Task: estimate the GGA-PBEsol result for Li₂Ta₂P₃Cl₃ (Amm2, #38).
Answer: density of electronic states g(E) within roughly 0.2 eV on either side of the Fermi level 0.356 states/eV per atom

Task: estimate the r²SCAN result for B2 MgPd.
Answer: density of electronic states g(E) within roughly 0.2 eV on either side of the Fermi level 0.412 states/eV per atom